Simulation summary

1. ilmenite-type ZnSnO3 in R-3, (0001) surface, 14.0 Å film: HSE06@PBE valence band maximum below the vacuum level 8.17 eV
2. Zr2Ir2CoNiAl2 in P-4m2, Cu_Ni center, site fraction 1/4: PBEsol density of states within about 0.4 eV of the Fermi energy 0.551 states/eV per atom, spin polarisation near the Fermi level 12.93 %, maximum spin magnetic moment on a single atom 1.076 μB
3. CoIn2 in Fddd, (0 1 0) slab, 7.0 Å thick: HSEsol (remark: doubtful: it includes the strain energy of another functional's geometry) γ_surf 0.25 J/m²
4. Te4O9 in R-3, Pb substituting for Te (6-fold site), 1 in 8: LDA (remark: doubtful: the moment doesn't fit the electron count, so bands are partly filled on this k-mesh) net spin magnetic moment per cell 0.666 μB, maximum spin magnetic moment on a single atom 0.040 μB
5. Ca5Ag2Al in Fmmm, Va_Al (q = 0) center, vs. pure elements, 32 atoms/cell: PET-MAD-S 1.6 (machine-learned potential) defect formation energy 1.03 eV
6. SrIn2SnO6 in R3, Va_In (q = 0) center (site 2 of 2), vs. pure elements, 40 atoms/cell: PBEsol defect formation energy 7.99 eV
7. BaCu2HfSe4 in I222, (0 0 1) slab, 12.7 Å thick: HISS valence band maximum below the vacuum level 6.11 eV
8. MnAl3 in P42/mnm, (1 0 0) slab, 12.4 Å thick: r2SCAN+rVV10 magnetic moment 0.48 μB/atom
9. Ru3Ni in P-6m2: optB86b-vdW (remark: doubtful: it includes the strain energy of another functional's geometry) ΔEf 0.07 eV atom⁻¹
10. Co2AlSi2 in P-3m1, Re_Co center, site fraction 1/12: PBEsol density of states within about 0.4 eV of the Fermi energy 0.406 states/eV per atom
11. gamma-GaSe in R3m, Mo_Se center (site 2 of 2), site fraction 1/14: r2SCAN+rVV10 (remark: doubtful: the moment doesn't fit the electron count, so bands are partly filled on this k-mesh) net spin magnetic moment per cell 2.458 μB, maximum spin magnetic moment on a single atom 2.166 μB
12. CoGe in R-3m: PBEsol magnetic moment 0.34 μB/atom
13. LiIrPb2O6 in R3, Li_i (q = 0) center, periodic cell with 30 atoms: r²SCAN density of states within about 0.4 eV of the Fermi energy 0.398 states/eV per atom
14. TaPt12In3 in P4/mmm, Zn_In center (site 1 of 2), site fraction 1/6: PBEsol density of states within about 0.4 eV of the Fermi energy 0.527 states/eV per atom
15. MoIr in P4/mmm, (1 1 0) slab, 7.7 Å thick: SCAN+rVV10 WF 4.91 eV
16. VAlF5 in Immm, (0 0 1) slab, 3.8 Å thick: r²SCAN maximum spin magnetic moment on a single atom 2.500 μB